Within r2SCAN, the scandium aluminum nitride Sc3AlN4 [C2/m, #12] is found to have a ΔE relative to the P21/m configuration of 13.18 meV atom⁻¹.
Within HSE06, BiSbSe3 [Pm] (remark: doubtful: it includes the strain energy of another functional's geometry) is found to have a ΔE relative to the P21/m configuration of -3.303 meV atom⁻¹.
Within BEEF-vdW, SnPTe3 [Pm] (Pm order with 50% unlike pairs) (remark: doubtful: it includes the strain energy of another functional's geometry) is found to have a ΔE relative to the P21/m configuration of 2.638 meV atom⁻¹.
Within rev-vdW-DF2, AgAuS [Ima2] (P1 order with 50% unlike pairs) (remark: doubtful: the cells may differ in a second way, such as a distortion that only some of them made, so their differences needn't come from the stated change) is found to have a ΔE relative to the P21/m configuration of 13.97 meV atom⁻¹.